{"formula": "rhombohedral InPd4Sc2Y", "sg": "#166", "xc": "MACE-MPA-0 (machine-learned potential)", "enthalpy of formation [eV atom⁻¹]": -0.83}
{"formula": "tetragonal GaFeCr2N", "sg": "#123", "case": "neutral Fe-on-Ga antisite defect, 30 atoms per supercell", "xc": "r2SCAN", "remark": "doubtful: the cell may not be fully relaxed", "mean radial displacement of the defect's first coordination shell (positive outward) [angstrom]": -0.033, "maximum change in position of a host atom [angstrom]": 0.362}